* Al5Ni3PtCo [P4mm], P4mm ordering, 18% unlike pairs: OFR2 mean density of states in a window of roughly ±0.4 eV centred on EF 0.464 states/eV per atom
* Pt4VS3Se7 [P3m1]: rev-vdW-DF2 mean density of states in a window of roughly ±0.4 eV centred on EF 0.340 states/eV per atom, degree of spin polarisation around EF 44.38 %, maximum spin magnetic moment on a single atom 1.399 Bohr magnetons